DFT results

Within DFT (r2SCAN), Cl substituting for Al at the coincidence interface of IrAl(110) with O-terminated α-quartz SiO2(0001) (one solute atom per 1.27 nm², matched at 10:6 surface cells, rotated by 0°, SiO2 strained by 1.4% and -0.6%) (remark: this method missed its lab check; an idealized interface, with no sites tried inside the SiO2; the partner has distorted; the host has moments that may be an artifact; a lower, rearranged form isn't counted; the conductor would break within itself first; the fracture surfaces are metastable; the bare oxygen-rich face may have a lower form) is found to have a Rice-Wang change in the work of separation per solute atom (negative if embrittling) (solute on the IrAl fracture surface) of -3.23 eV and a change in the work of separation per area (solute on the IrAl fracture surface) of -0.41 J/m².
The etch reaction ZnCl2(s) + Htfac(g) → ZnCl(tfac)(g) + HCl(g) (tfac = trifluoroacetylacetonate) of ZnCl2 bulk (space group Pna21) was studied in r²SCAN+rVV10, where its overall reaction energy per atom removed equals 1.73 eV.
Solute Mn atoms in RhAl (space group Pm-3m) (element-rich limits at μ_i = μ_i(pure element) or where a vacancy formation energy reaches zero, other compounds neglected) was studied in optB86b-vdW on r²SCAN geometries (remark: the same calculation in r2SCAN missed its lab check; this route is in doubt), where its equilibrium activation energy of diffusion by Rh vacancies, from its most stable site (Rh-rich) equals 6.96 eV and its equilibrium activation energy of diffusion by Rh vacancies, from its most stable site (Al-rich) equals 3.25 eV.
Within r²SCAN+rVV10//rev-vdW-DF2, the surface reaction SiH4_ad → SiH3_ad + H_ad on Si-terminated NbSi2(10-12) in the presence of 16.3 coadsorbed F per nm² (lateral cell area: 1.53 nm²) (remark: the same calculation in rev-vdW-DF2 missed its lab check on clean surfaces' barriers; the layer has a lower arrangement that the search missed; the surface itself rearranges; the layer rearranges into a higher form than its reference, and a lower one may exist; may include a further rebuilding of the surface; it binds differently on the clean surface) is found to have an energy of the transition state less that on the clean surface, both relative to the gas of 2.21 eV.
Within optB86b-vdW on r²SCAN geometries, Os_Co in CoSi2 (space group Fm-3m) (element-rich limits at μ_i = μ_i(pure element) or where a vacancy formation energy reaches zero, other compounds neglected) (remark: not checked against measurements) is found to have a solution energy (Co-rich, Os from bulk Os) of 1.43 eV and a solution energy (Si-rich, Os from bulk Os) of 0.09 eV.
A random distribution of Ta on the Rh sublattice of Rh (space group Fm-3m) (defect-to-lattice-site ratio 5.8:100) was studied in DFT (PBEsol), where its root-mean-square displacement of the atoms from their lattice sites equals 0.04 Å and its largest principal strain against the perfect crystal at equal volume (in any cell, uncertain by up to 2 points) equals 0.1 %.
Bi on Si's site next to Te on Si's site in diamond cubic Si (space group Fd-3m) (charge 0, spin 1/2, about C3v symmetry, nucleus: Si with 4 Si at 2.35 to 2.36 Å, 5.72 Å from the atom with the most spin, mean of 6 alike) was studied in r²SCAN on HSE06 geometries (remark: probably depends on the cell's size), where its net spin on the atom (in its Voronoi cell) equals 0.007 electrons.
Within HSE06 on r²SCAN geometries, an O atom (bonded to 2 In and 1 Ga at 1.91 to 2.05 Å) in non-crystalline In–Ga–Zn oxide with [In]:[Ga]:[Zn] = 2:3:1 (melt-quench model no. 4, without defects) (remark: such values missed their lab check; a learned potential made the glass) is found to have a quadrupole coupling C_Q of ¹⁷O of 5.87 MHz.
Within hybrid DFT (HSE06), an O dangling bond (backed by one Ge) near the interface of GeO2 on Ge(110) (d_int = 1.6 Å (in a-GeO2, from interface #1)) (remark: one site in one model; the defect moves or rebonds away from this site) is found to have a net spin moment (charge state +1) of 0.00 μB, a length of the O atom's shortest bond, to Ge (charge state +1) of 1.764 Å and an intrinsic atomic orbital (IAO) charge of the O atom (charge state +1) of -0.83 e.
Within RPBE//rev-vdW-DF2, SiH2Cl2(ads) → SiH2Cl(ads) + Cl(ads) on Ni-terminated δ-Ni2Si(100) (axes b < a < c), Si-precovered at 13.4 nm⁻² (lateral cell area: 1.05 nm²) (remark: not checked against measurements; the surface itself rearranges) is found to have a reaction energy (each species adsorbed separately) of -1.33 eV.
Within HSE06 ΔSCF on r²SCAN+rVV10 geometries, a surface O atom (bonded to 3 Al, and to B of the adsorbate; 0.1 Å above the adsorbate-free surface's top heavy atom) beside intact adsorbed BMe3 on Al2O3(0001) (α phase, clean surface) (adsorbed at an areal density of 0.73/nm²) (remark: its lab check passed, but had no case like this) is found to have a core-level O 1s binding energy (from the vacuum level of the adsorbate-free surface, calibrated to one measured line) of 536.36 eV and a core-level O 1s binding-energy shift (relative to the substrate's own line) of 1.12 eV.
a shorted capacitor of wurtzite Al0.67Sc0.33N (0001) on Pt(111) and under Pd(111) (8 cation planes thick, ordered alloy with zigzag chains of the rarer cation, fcc Pt and fcc Pd strained to fit the film, abrupt single-domain model, polarized toward the top interface) was studied in r²SCAN+rVV10 (remark: not checked against measurements), where its out-of-plane zero-field polarization of the structure in the film's middle (counted from the layered hexagonal structure) equals 105.8 μC/cm², its electric displacement field in the film's middle equals 105.7 μC/cm², its out-of-plane strain in the film's middle (relative to the bulk at the same in-plane lattice) equals -0.2 % and its mean out-of-plane polar cation-anion offset in the bulk equals 0.50 Å.